Simulation summary

1. Ca3Li (Pm-3m, no. 221): PBE (remark: doubtful: the cell and its end members may not have kept one structure) energy of mixing from Ca and Li in the Fm-3m structure 56.59 meV/atom